Formula, Symmetry, System, Functional, Result
ThAl3(0001) surface, "P63/mmc, no. 194", "ThAl3-terminated, with ThAl3 beneath", r²SCAN, surface energy 1.31 J/m²
ordered W0.75Mo0.25(110) surface, "Fm-3m, no. 225", "W3Mo-terminated, with W3Mo beneath", r²SCAN, tensile surface stress averaged over directions 4.1 N/m
Ba2CaWN4, Fddd, "Ca migration by the interstitial mechanism, charge: 2, path: the easiest", r2SCAN on a learned potential's paths, migration barrier 0.82 eV
BaAgSeF, "P4/nmm, no. 129", Ag monovacancy, HSE, transition level above valence band (0/-1) 0.07 eV; transition level below conduction band (0/-1) 2.19 eV